Compound	Symmetry	System	Method	Remark	Result
amorphous InGaZnO4 of low density (5.53 g/cm³)	-	Zn atom (bonded to 4 O at 1.95 to 2.02 Å), defect-free, quenched sample 7	LAK on r²SCAN geometries	such values missed their lab check; a learned potential made the glass	C_Q(⁶⁷Zn) 27.7 MHz
H2O on dehydrated amorphous SiO2 with strained, exposed Si and 1.4 free OH/nm²	-	intact molecule, surface coverage 0.69 nm^-2	HSE06-D3//r²SCAN+rVV10	the same calculation in r2SCAN+rVV10 missed its lab check; one small patch, and a learned potential made the glass; the surface is metastable, as it has a lower form; at best metastable, as a reacted form is lower in r2SCAN+rVV10	adsorption energy E_ads (negative = exothermic) -1.04 eV
the gas-phase dissociative ionization e⁻ + Si(NMe2)2(OH) → Si(NMe2)(OH)⁺ + NMe2 + 2 e⁻	-	-	r²SCAN-D4//ωB97X-D3(BJ)	not checked against measurements	0 K thermochemical limit for the reaction 9.89 eV
ZrF4	P21/c	-	optB88-vdW//rev-vdW-DF2	not checked against measurements	harmonic-phonon reaction enthalpy for formation from solid Zr and F2 gas (298 K, 1 bar) -3.920 eV/atom
AlN(10-10) with one NH2 on each surface Al atom and one H on each surface N atom	-	O atom (in C4H10AlO; bonded to C and Al; accepting 2 H bonds from N) of the adsorbed product of the step N-H* + AlMe2(OiPr) → N-AlMe(OiPr)* + CH4, coverage 1.08 × 10¹⁴ cm⁻²	r²SCAN ΔSCF on r²SCAN+rVV10 geometries	not checked against measurements; the product may have lower forms	O 1s binding energy shift relative to O bonded to C and Al in gas-phase AlMe2(OiPr) -1.47 eV; initial-state part of the O 1s shift (relative to O bonded to C and Al in gaseous AlMe2(OiPr)) -0.33 eV; final-state (screening) part of the O 1s shift (relative to O bonded to C and Al in gaseous AlMe2(OiPr)) -1.14 eV
gaseous NiH2⁻	-	anion of: nickel dihydride	ωB97M-V//ωB97X-D3(BJ)	-	GS spin multiplicity 2
non-crystalline HfO2 with 6.7 surface OH per nm²	-	reaction O-H* + ZrCl4 → O-ZrCl3* + HCl (first ligand exchange), 1.19 nm² supercell	RPBE//r²SCAN+rVV10	not checked against measurements; one patch of a glass that a learned potential made	adsorption energy before reaction (negative if bound) -0.86 eV; net reaction energy including product desorption, from separated reactants to separated products -0.33 eV; energy of the separated products relative to the separated reactants, at the best site found -0.31 eV; reaction energy from separated reactants to adsorbed products, before desorption -0.03 eV; energy cost of desorbing the gaseous product from the surface -0.30 eV
amorphous Ga-Zn oxide (Ga:Zn = 1:5)	-	O atom (bonded to 2 Ga and 2 Zn; 3.08 Å from the defect) at an O vacancy holding one H (charge +1; as H on metal; the missing O was bonded to 1 Ga and 3 Zn; nearest metals Zn at 1.5 Å, Zn at 2.1 Å, Zn at 2.1 Å, Ga at 2.4 Å and Zn at 3.4 Å)	HSE06 on r²SCAN geometries	such values missed their lab check; a learned potential made the glass; the sign means little, as η is near 1	NQCC C_Q for ¹⁷O -2.70 MHz
HF* → F* + H* on Si-terminated tetragonal MoSi2(112)	-	-	harmonic transition-state theory on optB88-vdW//rev-vdW-DF2	the same calculation in rev-vdW-DF2 missed its lab check on barriers; the surface itself rearranges	log10 of the rate constant of the forward reaction in s⁻¹ at 200 °C 8.6; log10 of the rate constant of the forward reaction in s⁻¹ at 300 °C 9.1; log10 of the rate constant of the forward reaction in s⁻¹ at 400 °C 9.4; log10 of the backward rate constant in site⁻¹ s⁻¹ at 300 °C and unit coverages -7.7; log10 of the reaction probability per incident gas molecule at 300 °C -2.4
Hf1 O4 Zr1	Pc	H_i, polar orthorhombic phase, Hf and Zr in alternate (001) planes, charge -1, atom: Zr with 1 H at 1.95 Å and 7 O at 2.07 to 2.29 Å, 1.9 Å from the defect	DFT (r2SCAN)	-	net Bader charge on Zr in the ground state 2.59 e; Zr Bader charge variation ΔQ with respect to the perfect lattice -0.08 e
loss of a C atom from CCCC* to the Si-terminated NiSi2(111) surface, leaving CCC* + C*	-	-	RPBE//rev-vdW-DF2	not checked against measurements; the surface itself rearranges	energy of reaction with all species adsorbed separately 0.98 eV
isolated Li⁰–Hg⁰ atom pair	-	lowest-energy electronic solution found, vs. two non-interacting atoms	scalar-relativistic CCSD(T)	not checked against measurements	interatomic potential at 0.7 Å 145.9 eV; interatomic potential at 0.8 Å 93.22 eV; interatomic potential at 0.9 Å 60.67 eV; interatomic potential at 1 Å 40.04 eV; interatomic potential at 1.1 Å 26.92 eV; interatomic potential at 1.2 Å 18.46 eV